Computed values

crystal & symmetry & functional & result \\
\hline
Cu3SnP7 & P21/m & r2SCAN meta-GGA & hole mass (along b) 0.31 m_e; hole mass (at 3° from [10−1]) 0.91 m_e; hole mass (at 4° from [101]) 1.0 m_e \\
CuZnTi(PO$_4$)$_3$ & R3c & r2SCAN meta-GGA & hole mass (in the ab plane) 2.2 m_e; hole mass (along c) 13 m_e \\
Tl$_6$HgBr$_8$ & R$\bar{3}$ & r²SCAN+rVV10 & hole mass (in the ab plane) 1.4 m_e; hole mass (along c) 1.3 m_e \\
Rb(N$_2$)(N$_3$) & Pmmn & r²SCAN+rVV10 & hole mass (along b) 2.8 m_e; hole mass (along c) 4.4 m_e; hole mass (along a) 5.2 m_e \\